Calculated properties

At the r2SCAN+SOC level, Bi at the Hg position (BiHg) in ordered Cd0.25Hg0.25Zn0.5Te (space group Cm, No. 8) (1/4 substitution) (remark: doubtful: it includes the strain energy of another functional's geometry) shows a ΔE_sub of 1.5 eV. At the r2SCAN+D3(BJ)-ATM+SOC level, N substituting for S (site 4 of 7) in NbW3S7Te (space group P3m1) (1 in 21) shows a near-Fermi-level density of states (DOS, window half-width ≈ 0.4 eV) of 0.312 states/eV per atom. At the r2SCAN+rVV10 level, a neutral K-on-In antisite (KIn) (site 2 of 2) in ordered Cs0.5K0.5InI2 (space group P2/m, No. 10) (supercell size: 32 atoms, reference: pure elements) shows a formation enthalpy of -2.5 eV. According to HSE06, a (110)-oriented surface of Cs2KRhCl6 (space group Fm-3m, No. 225) (11.2 Å thick layer) has a CBM depth below vacuum of 3.6 eV. At the r2SCAN level, InAl3P2As2 (space group Pm) shows an a of 6.951 Å, a b of 4.013 Å and a c lattice constant of 6.967 Å. According to BLYP+D3(BJ), the (110) surface of MgCdTe2 (space group Pmc21) (15.8 Å film) (remark: doubtful: it includes the strain energy of another functional's geometry) has a surface formation energy of 0.5 J m-2. At the r2SCAN level, neutral H at an interstitial site (H_i) in Ca2NbPt3Ge4 (space group P-4m2, No. 115) (supercell size: 30 atoms, reference: pure elements) shows a formation enthalpy of 0.3 eV. At the HSE06 level, a neutral O-site vacancy (VO) (next to 2 Al) in Ca2AlO4 (space group I4/mmm, No. 139) (35 atoms/cell) shows a near-Fermi-level density of states (DOS, window half-width ≈ 0.4 eV) of 0.426 states/eV per atom.